DFT results

the lanthanum zirconium selenide LaZrSe3 [Cmcm] was studied in r²SCAN+rVV10, where its abs(CQ) for Zr equals 14.1 MHz and its highest Zr NQR frequency equals 4.10 MHz.